Computed values

Compound & Space group & System & Functional & Magnetization M [μB per atom] \\
\hline
MnPt4Ni5 & P4/m & (101) surface, 9.2 Å film & r2SCAN & 1.0 \\